First-principles data

According to PET-OMAD-S+D3(BJ) (machine-learned potential), tin incorporated on the gallium sublattice (site 4 of 8) in Ga8Te3Se3S2 [Cm, no. 8] (1 in 16) has a substitution energy E_sub of 1.02 eV.
According to DFT (r2SCAN), Si substituting for C (site 2 of 2) in LiC2O2 [C2/m] (1 in 20) has a substitution energy E_sub of -0.18 eV.
According to PET-OMat-S (machine-learned potential), tin incorporated on the silicon sublattice in Ni2ZrSi2 [I4/mmm, no. 139] (1 in 10) has a substitution energy E_sub of 1.91 eV.
At the hybrid DFT (HSE06) level, Ga substituting for Pt in Sr2TiPtO6 [I4/m] (1 in 4) (remark: doubtful: it includes the strain energy of another functional's geometry) shows a substitution energy E_sub of -2.30 eV.